Computed values

InGaZnO4 (indium gallium zinc oxide) [P2/m], Zn–Hf defect pair (Zn_{Ga}–Hf_{In}), Ga and Zn ordered in rows, charge 0, on the In site with 6 O at 2.17 to 2.23 Å, atom: O with 3 Zn at 1.96 to 2.00 Å and 1 Hf at 2.22 Å, 2.0 Å from the defect / PBEsol ΔSCF on r2SCAN geometries (remark: such values missed their lab check) / O 1s XPS chemical shift vs. the equivalent site in the defect-free crystal -0.42 eV / ΔEB(O 1s) relative to the perfect-crystal O site average -0.33 eV
α-cristobalite SiO2(101) slab terminated by 2.4 Me3SiO and 2.4 OH groups per nm² of surface, C atom (in C6H10; bonded to 2 H and 2 C; one of 2 alike) of reacted 3-hexyne (turned into C7H13 (with CH3 from the slab, on Si)), coverage 0.61 × 10¹⁴ cm⁻² / PBEsol ΔSCF on r2SCAN+rVV10 geometries (remark: its lab check passed, but had no case like this; one of several forms of this termination; other products may be lower) / C 1s binding energy (referenced to the vacuum level of the adsorbate-free surface, calibrated to one measured line) 289.18 eV